Au1 Cs2 Cu1 Se2 (space group C2/m) was studied in r2SCAN (remark: doubtful), where its harmonic average of the effective mass of holes over crystal directions equals 0.462 m₀.
Mg2Zn2SSe3 (space group P-421m) (2 + 2 superlattice) was studied in PBEsol, where its harmonic average of the effective mass of holes over crystal directions equals 0.411 m₀.
Within r2SCAN, Ge1 Mg2 O6 Ti1 (space group Amm2) (superlattice, 2/2 stacking) is found to have a harmonic average of the effective mass of holes over crystal directions of 0.984 m₀.
Within N12, ordered Cu2GeTe0.5S0.5Se2 (space group Cm) (superlattice, 1/1 stacking) (remark: doubtful: the gap is so narrow that the bands may be inverted) is found to have a harmonic average of the effective mass of holes over crystal directions of 0.574 m₀.